Crystal & System & Method & Distance between the Si-W neighbours that the load stretches most (at 0% strain) [Å] & r$_{void}$ (largest void, to the closest nucleus) at 0% applied strain [Å] \\
\hline
(112)[1-10] symmetric tilt grain boundary in C11b WSi2 & uniaxial strain normal to the GB at 0 K (transverse lattice clamped), 42-site supercell, 4.5 Å minimum lateral extent, 14 Å between boundaries, 450 eV cutoff, strain measured from the clean bicrystal & r2SCAN & 2.76 & 2.3 \\